r2SCAN run on monoclinic β polymorph of Ga2O3 (C2/m) with Ga-site Nb doping (site fraction 4.17%, dopant density 1.6×10²¹/cm³), periodically repeated neutral dopants, site with 6 O neighbors and point symmetry m, r2SCAN lattice constants of the pristine host, no SOC (remark: not checked against measurements; dopant states pin the Fermi level, so the carrier count is an estimate) finished: mean energy of the minority-spin Nb d level in the conduction band (above the valence band edge) = 5.47 eV, bottom of the minority-spin Nb d level in the conduction band (above the valence band edge) = 5.13 eV, top of the minority-spin Nb d level in the conduction band (above the valence band edge) = 5.88 eV, occupancy f of the Nb-d level in the CB (minority spin) = 0.0 %, share on Nb of the minority-spin Nb d level in the conduction band = 64 %
HSE06 on r2SCAN geometries run on InGaZnO4 (space group R3m) doped with 1.4×10²¹ cm⁻³ Nb on 11.1% of the Ga sites, crystalline, Ga and Zn in distinct layers, ordered neutral dopants, lattice constants fixed at pristine r2SCAN values, dopant site symmetry m, SOC neglected (remark: not checked against measurements; another form is close in energy, and other methods may prefer it) finished: mean energy of the minority-spin Nb d level in the conduction band (above the valence band edge) = 5.83 eV, bottom of the minority-spin Nb d level in the conduction band (above the valence band edge) = 5.47 eV, top of the minority-spin Nb d level in the conduction band (above the valence band edge) = 6.23 eV, occupancy f of the Nb-d level in the CB (minority spin) = 0.0 %, share on Nb of the minority-spin Nb d level in the conduction band = 56 %
TASK on r2SCAN geometries run on SnO2:Nb (P42/mnm, 4.17% of the Sn sublattice, [Nb] = 1.1×10²¹ cm⁻³), periodic charge-neutral doping, pristine r2SCAN lattice constants, SOC not included (remark: not checked against measurements; dopant states pin the Fermi level, so the carrier count is an estimate) finished: mean energy of the minority-spin Nb d level in the conduction band (above the valence band edge) = 5.24 eV, bottom of the minority-spin Nb d level in the conduction band (above the valence band edge) = 4.76 eV, top of the minority-spin Nb d level in the conduction band (above the valence band edge) = 5.64 eV, occupancy f of the Nb-d level in the CB (minority spin) = 0.0 %, share on Nb of the minority-spin Nb d level in the conduction band = 62 %
HSE06 on r2SCAN geometries run on InGaZnO4 (space group R3m) doped with 3.1×10²¹ cm⁻³ Nb on 25% of the In sites, crystal with Ga and Zn in separate layers, periodic array of neutral dopants, at the undoped r2SCAN lattice, site symmetry 3m, no spin-orbit coupling (remark: not checked against measurements; another form is close in energy, and other methods may prefer it; its carriers are neither clearly free nor bound) finished: mean energy of the minority-spin Nb d level in the conduction band (above the valence band edge) = 5.90 eV, bottom of the minority-spin Nb d level in the conduction band (above the valence band edge) = 5.77 eV, top of the minority-spin Nb d level in the conduction band (above the valence band edge) = 6.07 eV, occupancy f of the Nb-d level in the CB (minority spin) = 0.0 %, share on Nb of the minority-spin Nb d level in the conduction band = 55 %
LAK on r2SCAN geometries run on C2/m β-Ga2O3 with 2.5% Nb substitution on the Ga sublattice (9.5×10²⁰ dopants/cm³), periodically repeated neutral dopants, site with 6 O neighbors and point symmetry m, r2SCAN lattice constants of the pristine host, no SOC (remark: not checked against measurements; dopant states pin the Fermi level, so the carrier count is an estimate) finished: mean energy of the minority-spin Nb d level in the conduction band (above the valence band edge) = 5.41 eV, bottom of the minority-spin Nb d level in the conduction band (above the valence band edge) = 5.03 eV, top of the minority-spin Nb d level in the conduction band (above the valence band edge) = 5.70 eV, occupancy f of the Nb-d level in the CB (minority spin) = 0.0 %, share on Nb of the minority-spin Nb d level in the conduction band = 67 %
LAK on r2SCAN geometries run on InGaZnO4 (space group R3m) doped with 3.1×10²¹ cm⁻³ Nb on 25% of the Ga sites, crystalline, Ga and Zn in distinct layers, ordered neutral dopants, lattice constants fixed at pristine r2SCAN values, dopant site symmetry m, SOC neglected (remark: not checked against measurements; another form is close in energy, and other methods may prefer it; dopant states pin the Fermi level, so the carrier count is an estimate) finished: mean energy of the minority-spin Nb d level in the conduction band (above the valence band edge) = 4.92 eV, bottom of the minority-spin Nb d level in the conduction band (above the valence band edge) = 4.29 eV, top of the minority-spin Nb d level in the conduction band (above the valence band edge) = 5.58 eV, occupancy f of the Nb-d level in the CB (minority spin) = 0.0 %, share on Nb of the minority-spin Nb d level in the conduction band = 64 %